| Formula | Theory | Remark | ΔH(298 K) of reaction [eV] |
|---|---|---|---|
| reaction Co(CO)3(NO)(g) + 9/4 SiH3Cl(g) → CoSi2(s) + 1/4 SiCl2(g) + 3 CO(g) + 7/4 HCl(g) + NH3(g) + H2O(g) | ωB97M(2) with measured sublimation enthalpies and rev-vdW-DF2's formation energy of the solid | the same calculation in ωB97M-V missed its lab check | 0.22 |